Computed values

| Formula | Case | Theory | Remark | Energy of the defect at the boundary minus that of the same defect in bulk CoSi [eV] |
|---|---|---|---|---|
| diffusion of the Si vacancy along the coincidence interface of B20 CoSi(001) with two sheets of graphene | surface cell ratio 4:15, relative rotation 15°, residual graphene strain 0.8% / -3% | RPBE+D4 | the same calculation in r2SCAN missed its lab check; an idealized interface; the defect probably lies lower away from the interface; not relaxed in its magnetic state; its dispersion energy is unsure; the interface was relaxed in a higher electronic state | -0.78 |